Simulation summary

When Co3Ge2 in P-6m2 is calculated with DFT (PBEsol), the volume per atom is 12.5 A^3/atom.